DFT results

| compound | symmetry | system | functional | remark | result |
|---|---|---|---|---|---|
| baddeleyite-type HfO2 | - | point defect Si_Hf, total spin moment of 0 μB in the 0 charge state and 1 μB in the -1 charge state, with a metastable structure in the 0 charge state | HISS | - | mass-weighted displacement ΔQ between the charge states (0/-1) 6.58 amu^½ Å; largest displacement of an atom between the charge states (0/-1) 0.74 Å |
| dissociative electron attachment to gas-phase Si(O)H(OH) forming OH⁻ and Si(O)H | - | - | PBE0-D3(BJ)//ωB97X-D3(BJ) | not checked against measurements | thermochemical threshold energy at 0 K 3.65 eV |
| wurtzite AlN | P63mc | P on Al's site, in its lowest form at each charge | HSE06 | not checked against measurements | lowest principal value of the elastic dipole (positive if it expands the crystal) (charge 0) -0.9 eV; middle principal value of the elastic dipole (positive if it expands the crystal) (charge 0) -0.9 eV; highest principal value of the elastic dipole (positive if it expands the crystal) (charge 0) 13.9 eV |
| Si22C22O33H66 supercell representing low-k OSG (SiCOH) with one terminal methyl per Si | - | one CO molecule, saddle-point configuration at one amorphous cell's bottleneck, nearest atom 1.5 Å from the bottleneck center in the gas-free matrix, minimum penetrant–matrix distance O–H 2.38 Å | r²SCAN+rVV10 | the glass is a bond-switching model | Bader charge of the molecule -0.02 e; bond length in the molecule 1.138 Å; largest displacement of an atom of the glass 2.09 Å; strain energy of the glass 0.44 eV |
| SiH3(NEt2) adsorbed on bare Ir(111) | - | coverage 0.98 per nm², reacted: split into SiC4H10N (on Ir) and 3 × H (on Ir), 3 Si-H bonds opened | rev-vdW-DF2 | the same calculation in r2SCAN+rVV10 missed its lab check | reactive adsorption energy from the gas (negative if exothermic) -3.76 eV |
| c-Si | - | V_Si-Sn_Si pair, lowest-energy structure taken separately for each charge | HSE06 | - | relaxation volume (charge -1, Fermi level at the valence band top) -11.6 Å³; relaxation volume (charge -1, Fermi level at the conduction band bottom) -8.7 Å³; slope of the formation energy with tensile biaxial strain in the (001) plane (charge -1, Fermi level at the valence band top, minimum over orientations) 76 meV/%; slope of the formation energy with tensile biaxial strain in the (001) plane (charge -1, Fermi level at the valence band top, maximum over orientations) 116 meV/%; slope of the formation energy with tensile strain under uniaxial stress along [110] (charge -1, Fermi level at the valence band top, minimum over orientations) -45 meV/%; slope of the formation energy with tensile strain under uniaxial stress along [110] (charge -1, Fermi level at the valence band top, maximum over orientations) 116 meV/% |
| the gas-phase dissociative electron attachment e⁻ + Ru(OH) → Ru + OH⁻ | - | - | ωB97M-V//ωB97X-D3(BJ) | not checked against measurements; an atom's spin-orbit lowering may be too small | thermochemical threshold energy at 0 K 1.75 eV |
| intermetallic SrSn | Cmcm | after r2SCAN structural relaxation, unit cell with c < a < b | PBEsol | - | ballistic conductance per area (across the (001) plane) 0.282 ×10¹⁵ S/m²; ballistic conductance per area (across the (100) plane) 0.199 ×10¹⁵ S/m²; ballistic conductance per area (across the (010) plane) 0.142 ×10¹⁵ S/m²; ballistic conductance per area (across the (110) plane) 0.202 ×10¹⁵ S/m²; ballistic conductance per area (across the (101) plane) 0.256 ×10¹⁵ S/m²; ballistic conductance per area (across the (011) plane) 0.269 ×10¹⁵ S/m² |
| reaction ReH3(g) → ReH2(g) + H(g) | - | - | B2GP-PLYP-D3(BJ)//ωB97X-D3(BJ) | not checked against measurements; a ground state's spin is unsure | bond dissociation energy at 0 K 2.60 eV |
| bare Ru(0001) surface | - | NH3 adsorbed on a full inhibitor layer of aniline (bound by aniline → C6H6N* + ½ H2; 1.9 per nm²), in-plane cell area 1.57 nm² | r²SCAN+rVV10 | - | change in the cell's dipole moment on adsorption (positive if its positive end points outward) 0.21 e Å; change in work function on adsorption -0.24 eV; zero-point correction to the adsorption energy 0.13 eV; harmonic entropy of adsorption (250 °C, 1 bar) -162 J/(mol K) |
| cubic CdS | F-43m | point defect Mg_i, chemical potentials referenced to the elemental phases | HSE06 | a lower state may be missing; not checked against measurements | formation energy with Fermi level in mid gap -1.43 eV; most stable charge with Fermi level in mid gap 2 e; formation energy with Fermi level at valence band top (charge +2) -3.53 eV |
| α-Al2O3 | - | point defect As_Al, 1E20 defects/cm3 of charge -2, As relaxes away from the ideal site, no phonon scattering by carriers, direction-averaged | HSE06 (partly with r²SCAN force constants) + T-matrix and Boltzmann transport | the same calculation in r2SCAN missed its lab check on dopants that give free carriers | lattice thermal conductivity at 300 K (with only the defect's mass change) 32.1 W/(m K) |
| interface of fcc Cu(111) with overlying hcp Ru(0001) | - | from bottom to top, interface supercell of 13:12 surface cells, strain no more than 1.4%, close-packed rows 16° off those of the crystal before | PBEsol + Landauer transport | the same calculation in r2SCAN missed its lab check; an idealized interface | specific resistance 1.06 fΩ m²; mean electron reflection probability (incident from the lower Cu) 50.0 %; mean electron reflection probability (incident from the upper Ru) 67.7 %; Landauer conductance per area 0.5548 ×10¹⁵ S/m² |
| vacuum-separated Hf0.5Zr0.5O2 (011) slab containing 12 cation planes and constructed from the non-centrosymmetric orthorhombic structure (space group Pca2_1) | - | polar c axis, layer-by-layer Hf/Zr ordering, coverage of 3 H2O on each face with 1 H⁺ relocated from the positive to the negative face, both per 37 Å² | r²SCAN+rVV10 | not checked against measurements | effective coordination number in cation layer 7 (counted from the polarization's positive face) 6.8; effective coordination number in cation layer 8 (counted from the polarization's positive face) 6.8; effective coordination number in cation layer 9 (counted from the polarization's positive face) 6.8; effective coordination number in cation layer 10 (counted from the polarization's positive face) 6.7; effective coordination number in cation layer 11 (counted from the polarization's positive face) 6.7; effective coordination number in cation layer 12 (counted from the polarization's positive face) 6.3 |
| bare Mo(110) surface | - | reaction Mo(NMe2)4 → C8H23MoN4* + H* (by C-H scission; Mo(NMe2)4 = tetrakis(dimethylamido)molybdenum) at a full inhibitor layer of butanethiol (bound by BuSH → C4H9S* + ½ H2; 5.9 per nm²), less one molecule per cell,, in-plane cell area 1.54 nm² | rev-vdW-DF2//r²SCAN+rVV10 | not checked against measurements; a higher saddle may lie on the way; an unconfirmed saddle; its electronic state is in doubt | activation barrier (from the adsorbed state) 3.65 eV |
| Al(C2H5)3_ads → Al(C2H5)2_ads + C2H5_ads on the Al/Sc-terminated (111) face of Al3Sc (areal density of preadsorbed Sc = 10.3 nm⁻²) | - | slab cell with a surface area of 1.16 nm² | harmonic transition-state theory on RPBE//rev-vdW-DF2 | the surface itself rearranges; the saddle has no imaginary mode on a rigid slab; the program warned about an electronic state; may be too fast, as any rise to the separated fragments isn't counted | log10 of the forward rate constant in s⁻¹ (200 °C) 9.9; log10 of the forward rate constant in s⁻¹ (300 °C) 10.7; log10 of the forward rate constant in s⁻¹ (400 °C) 11.2 |
| one germanium atom incorporated on the cobalt sublattice of CoAl at 0.2 Å below the Al/Co-terminated (110) face | - | - | r²SCAN+rVV10 on rescaled rev-vdW-DF2 geometries | the same calculation in rev-vdW-DF2 missed its lab check on pure metals; the slab may have a lower magnetic state | substitution energy (Ge taken from solid Ge, Co returned to ferromagnetic solid Co) 0.07 eV; segregation energy (from the like site 4.1 Å deep, negative if this site is favored) -2.76 eV |
| amorphous Ga-Zn oxide (Ga:Zn = 5:1) | - | Ga atom (neighbours O at 1.84, 1.85, 1.88 and 1.94 Å; nearest metal Ga at 2.69 Å; 4.61 Å from the defect) at an O vacancy (charge +1; the missing O was bonded to 3 Ga; nearest metals Ga at 2.0 Å, Ga at 2.4 Å, Ga at 2.5 Å, Ga at 3.1 Å and Zn at 3.5 Å) | HSE06 on r²SCAN geometries | not checked against measurements; a learned potential made the glass; this method's Ga and In couplings were 30 to 70% too small in two measured radicals; the isotropic part lacks core polarization; this form is never the stable one in HSE06 | isotropic ⁶⁹Ga hyperfine coupling 68.7 MHz; principal ⁶⁹Ga hyperfine value (smallest in size) 66.4 MHz; principal ⁶⁹Ga hyperfine value (middle in size) 66.9 MHz; principal ⁶⁹Ga hyperfine value (largest in size) 72.8 MHz |
| an isolated pair of neutral C and Ga atoms | - | lowest electronic state found, relative to the separate atoms | scalar-relativistic CCSD(T) | not checked against measurements | interaction energy (1.5 Å apart) 0.178 eV; interaction energy (1.6 Å apart) -1.350 eV |
| gaseous HNEt2 | - | name: diethylamine | ωB97M-V//ωB97X-D3(BJ) | - | N 2p share of the orbital emptied by vertical ionization 70 %; H 1s share of the orbital emptied by vertical ionization 19 %; C 2p share of the orbital emptied by vertical ionization 5 %; N 2s share of the orbital emptied by vertical ionization 5 %; root-mean-square radius of the orbital emptied by vertical ionization 1.4 Å |
| dissociative electron ionisation of isolated CF3CHFCHF2 to CHF2CHCF3⁺ + F + 2e⁻ (cation rearranged) | - | parent molecule: 1,1,1,2,3,3-hexafluoropropane | PBE0-D3(BJ)//ωB97X-D3(BJ) | - | thermochemical threshold energy at 0 K 13.62 eV |
| gas-phase reaction CH3N(CH3)CHCHN(CH3)CH3 → CH3N(CH3)CHCHNCH3 + CH3 | - | - | r²SCAN-D4//PBE0-D3(BJ) | - | reaction enthalpy at 298 K 206.6 kJ/mol |
| a-SiO2 with an OH site density of 4.1 sites/nm² | - | reaction O-H* + Hf(NMe2)4 → O-Hf(NMe2)3* + HNMe2 (Hf(NMe2)4 = tetrakis(dimethylamido)hafnium) at a full inhibitor layer of 1,2,4-triazole (bound by triazole + OH* → C2H2N3* + H2O; 3.4 per nm²), less one molecule per cell,, 1.45 nm² supercell, gas pressure 10 Pa | transition-state theory on rev-vdW-DF2//r²SCAN+rVV10 | not checked against measurements; from a constrained structure, not a true saddle; one patch of a glass that a learned potential made; the slab has a lower form; with estimated vibrations | log10 of the reverse rate constant in s⁻¹ (250 °C) 12.1; log10 of the reaction probability per collision (250 °C) 0.0 |
| single Cu atom adsorbed on Pt(111) | - | non-reacted adsorption configuration | r²SCAN+rVV10 | this method missed its lab check; the program warned about an electronic state | binding energy against the free atom (positive if bound) 3.73 eV |